Calculations on Cs$_{2}$KLi$_{2}$I$_{5}$ in Pnma, #62 (compare: mixture) with DFT (LDA) yield a V$_{0}$ (LDA) of 36.85 Å³/atom and a LDA formation energy of -1.403 eV per atom.

With r²SCAN+rVV10, we obtain for V$_{2}$FeCo in Fm$\bar{3}$m, #225 a largest atom-resolved magnetic moment of 1.67 Bohr magnetons, a saturation magnetization of 0.69 T, a magnitude of the spin polarisation of the Fermi-level density of states of 73 % and an energetic preference for ferromagnetism over the lowest-lying alternative ordering of 20 meV per magnetic atom.

Calculations on LaYMn2As2Te2 in Pmm2 with DFT-HSE06 yield a calculated band gap of 0.61 eV.

Calculations on Ni$_{2}$FeF$_{7}$ in P2$_{1}$, #4 with r²SCAN+U yield a mass density of 4.36 g/cm3 and an energy above the convex hull of competing phases of 64 meV atom⁻¹.